Computed values

PBEsol gives substitutional Mg at the Ru site of the Σ5 (310)[001] symmetric tilt grain boundary in CsCl-type RuAl (solute coverage of one atom per 0.84 nm²) (remark: not checked against measurements) a Rice-Wang change in work of separation per solute atom, solute at its most stable site on either fracture surface (negative if embrittling) of -1.36 eV.
r2SCAN predicts that Cl_Ni at the (110) twin boundary of MnP-type NiSi (solute coverage of one atom per 0.68 nm²) (remark: not checked against measurements; the fracture surfaces are metastable) has a Rice-Wang strengthening energy per solute atom (positive = strengthening, negative = embrittling), solute left at its as-cleaved site of -4.96 eV, a change in the Griffith work of interfacial separation due to the solute (solute left at the site where cleavage finds it) of -1.17 J m⁻² and a FS segregation energy of the solute from a substitutional site in bulk NiSi, solute remaining at the site exposed by cleavage (negative = bound) of -6.14 eV.
RPBE gives H impurity at the Σ5 (210)[001] symmetric tilt grain boundary in face-centered cubic Cu (solute coverage of one atom per 0.86 nm²) (remark: only its sign in r2SCAN was checked against measurements) a Rice-Wang change in work of separation per solute atom, solute at its most stable site on either fracture surface (negative if embrittling) of -0.37 eV.
RPBE gives C54 TiSi2 with Sb substituted on Si sites at the (101) twin boundary (boundary solute density of one atom per 0.80 nm², a, b and c assigned from shortest to longest axis) (remark: not checked against measurements) a Rice-Wang strengthening energy per solute atom (positive = strengthening, negative = embrittling), solute left at its as-cleaved site of -1.78 eV.
RPBE predicts that Al impurity at the Σ5 (210)[001] symmetric tilt grain boundary in face-centered cubic Ir (solute coverage of one atom per 0.83 nm²) (remark: only its sign in r2SCAN was checked against measurements; the fracture surfaces are metastable) has a Rice-Wang change in work of separation per solute atom, solute at its most stable site on either fracture surface (negative if embrittling) of -0.42 eV.
PBEsol gives Al at the Σ5 (001) twist grain boundary in bcc Mo (one solute atom per 0.99 nm²) (remark: only its sign in r2SCAN was checked against measurements) a Rice-Wang change in work of separation per solute atom, solute at its most stable site on either fracture surface (negative if embrittling) of -0.99 eV.
PBEsol gives the Rh(111)/bcc Ta(110) CSL heterointerface containing N (Γ = 1/0.75 atoms/nm², 6:5 interface supercell, twisted by 19.5°, Ta lattice strained -0.4% and -2.4%) (remark: the same calculation in r2SCAN missed its lab check; an idealized interface, with no sites tried inside the Ta; the conductor would break within itself first) a free-surface minus interface segregation energy per solute atom (Rice-Wang, negative = embrittling), with the solute on the Ta fracture surface of -1.17 eV.
PBEsol predicts that Co at the [1-210](20-21) STGB in hcp Ru (tilt axis [1-210], boundary plane (20-21)) (solute coverage of one atom per 0.72 nm²) (remark: only its sign in r2SCAN was checked against measurements) has a Rice-Wang change in work of separation per solute atom, solute at its most stable site on either fracture surface (negative if embrittling) of -0.07 eV.
r2SCAN gives nickel at the coincidence-lattice interface of molybdenum (110) with the (0001) face of β-phase Si3N4 (interfacial solute density of one atom per 1.05 nm², 15:2 surface cells in coincidence at 19.5°, Si3N4 side strained by 3.6% and 1.5%) (remark: this method missed its lab check; an idealized interface, with no sites tried inside the Si3N4; the fracture surfaces are metastable; includes a transfer of charge that parted faces wouldn't have) a free-surface minus interface segregation energy per solute atom (Rice-Wang, negative = embrittling), with the solute on the Si3N4 fracture surface of 0.11 eV and a solute effect on work of separation, ΔW_sep per unit area, solute on the Si3N4 cleavage surface of 0.02 J m⁻².
RPBE predicts that P at the Σ11 (113)[1-10] symmetric tilt grain boundary in fcc Rh (one solute atom per 0.84 nm²) (remark: only its sign in r2SCAN was checked against measurements) has a Rice-Wang change in work of separation per solute atom, solute at its most stable site on either fracture surface (negative if embrittling) of -1.48 eV.
r2SCAN predicts that manganese substituted for aluminum at the (101)[010] symmetrical tilt grain boundary in theta-CuAl2 (solute coverage of one atom per 0.92 nm²) (remark: not checked against measurements; a lower structure of the clean boundary exists) has a Rice-Wang change in work of separation per solute atom, solute at its most stable site on either fracture surface (negative if embrittling) of 0.17 eV, a ΔW_sep per unit area with the solute on its preferred fracture surface, at the most stable site of 0.03 J m⁻² and a surface segregation energy from a substitutional site in bulk CuAl2, solute at its most stable site on either fracture surface (negative if bound) of 0.04 eV.
PBEsol gives nitrogen interstitial solute in the (112)[1-10] symmetric tilt grain boundary of WSi2 with the C11b structure (solute coverage of one atom per 0.82 nm²) (remark: not checked against measurements) a Rice-Wang strengthening energy per solute atom (positive = strengthening, negative = embrittling), solute left at its as-cleaved site of -1.93 eV.
RPBE gives interstitial O at the coincidence interface of B20 CoSi(001) with Ti-terminated TiN(111) (one solute atom per 1.15 nm², matched at 6:15 surface cells, rotated by 0°, TiN strained by 1.5% and -2.4%) (remark: the same calculation in r2SCAN missed its lab check; an idealized interface, with no sites tried inside the TiN; the interface was relaxed in a higher electronic state; the conductor would break within itself first) a free-surface minus interface segregation energy per solute atom (Rice-Wang, negative = embrittling), with the solute on the CoSi fracture surface of -0.19 eV.
RPBE predicts that Sn substituting for Ni at the Σ5 (310)[001] symmetric tilt grain boundary in CsCl-type NiAl (one solute atom per 0.78 nm²) (remark: not checked against measurements) has a Rice-Wang change in work of separation per solute atom, solute at its most stable site on either fracture surface (negative if embrittling) of -2.53 eV.
RPBE gives Cu at the coincidence interface of Ru(0001) with N-terminated WC-type TaN(0001) (one solute atom per 1.01 nm², matched at 16:13 surface cells, rotated by 13.9°, TaN strained by 2.2% and 2.2%) (remark: the same calculation in r2SCAN missed its lab check; an idealized interface, with no sites tried inside the TaN; the fracture surfaces are metastable) a free-surface minus interface segregation energy per solute atom (Rice-Wang, negative = embrittling), with the solute on the Ru fracture surface of -0.01 eV.
PBEsol gives P substituting for Co at the coincidence interface of Si-terminated CoSi2(111) with Ti(0001) (Γ = 1/0.86 atoms/nm², 7:12 interface supercell, twisted by 10.9°, Ti lattice strained -2.2% and -2.2%) (remark: the same calculation in r2SCAN missed its lab check; an idealized interface, with no sites tried inside the Ti; the partner has distorted; the fracture surfaces are metastable; the interface was relaxed in a higher electronic state; the conductor would break within itself first) a free-surface minus interface segregation energy per solute atom (Rice-Wang, negative = embrittling), with the solute on the CoSi2 fracture surface of -1.21 eV.
PBEsol predicts that P at the coherent interface of Rh(111) with Ru(0001) (one solute atom per 0.75 nm², matched at 1:1 surface cells, rotated by 0°, Ru strained by -0.6% and -0.6%) (remark: the same calculation in r2SCAN missed its lab check; an idealized interface, with no sites tried inside the Ru; the conductor would break within itself first) has a free-surface minus interface segregation energy per solute atom (Rice-Wang, negative = embrittling), with the solute on the Ru fracture surface of -1.59 eV.
r2SCAN predicts that Cl at the coincidence boundary between Ir (111) and TiN (001) (interfacial solute density of one atom per 1.02 nm², 16:11 surface cells in coincidence at 4.3°, TiN side strained by 3.6% and 0.3%) (remark: this method missed its lab check; an idealized interface, with no sites tried inside the TiN) has a free-surface minus interface segregation energy per solute atom (Rice-Wang, negative = embrittling), with the solute on the TiN fracture surface of -4.69 eV and a solute effect on work of separation, ΔW_sep per unit area, solute on the TiN cleavage surface of -0.73 J m⁻².
PBEsol gives P at the coincidence-lattice interface between Ir(111) and Si-terminated 3C-SiC(111) (interfacial solute density of one atom per 0.77 nm², 4:3 surface cells in coincidence at 30°, SiC side strained by 1.9% and 1.9%) (remark: the same calculation in r2SCAN missed its lab check; an idealized interface, with no sites tried inside the SiC; the conductor would break within itself first) a free-surface minus interface segregation energy per solute atom (Rice-Wang, negative = embrittling), with the solute on the Ir fracture surface of -2.21 eV.
PBEsol predicts that interstitial hydrogen at the coincidence interface joining Si-terminated CoSi2(111) and Ta-terminated WC-type TaN(0001) (interfacial solute density of one atom per 0.86 nm², 7:12 surface cells in coincidence at 10.9°, TaN side strained by -2.2% and -2.2%) (remark: the same calculation in r2SCAN missed its lab check; an idealized interface, with no sites tried inside the TaN; the conductor would break within itself first) has a free-surface minus interface segregation energy per solute atom (Rice-Wang, negative = embrittling), with the solute on the CoSi2 fracture surface of -0.13 eV.
RPBE predicts that Ta→Al substitution (Ta in place of Al) at the Σ3 (111)[1-10] symmetric tilt GB in CsCl-structure RhAl (solute coverage of one atom per 0.61 nm²) (remark: not checked against measurements; the fracture surfaces are metastable) has a Rice-Wang change in work of separation per solute atom, solute at its most stable site on either fracture surface (negative if embrittling) of -0.80 eV.
RPBE predicts that interstitial F at the (103)[010] symmetric tilt grain boundary in C11b MoSi2 (one solute atom per 0.99 nm²) (remark: not checked against measurements) has a Rice-Wang change in work of separation per solute atom, solute at its most stable site on either fracture surface (negative if embrittling) of -4.74 eV.
RPBE predicts that interstitial B at the coincidence interface of C54 TiSi2(001) with Si-terminated 3C-SiC(111) (area per solute 0.59 nm², commensurate at 3:7 surface cells, twist angle of 10.7°, in-plane strains of 1.6% and 1% in SiC, lattice axes labelled a < b < c) (remark: the same calculation in r2SCAN missed its lab check; an idealized interface, with no sites tried inside the SiC; a lower, rearranged form isn't counted; includes a transfer of charge that parted faces wouldn't have) has a free-surface minus interface segregation energy per solute atom (Rice-Wang, negative = embrittling), with the solute on the SiC fracture surface of -1.04 eV.